Simulation summary

We ran RPBE on sodium lanthanum oxide (space group No. 141) and found that its incompressibility is 78 GPa.
When the ordered Sn0.4Ge0.6Se0.2Te0.8 (010) surface (space group No. 8) (6.3 Å film) is calculated with hybrid DFT (HSE06) (remark: doubtful: the k-mesh, or the interpolation on it, may be too coarse), the E_vac − E_CBM is 4.10 eV.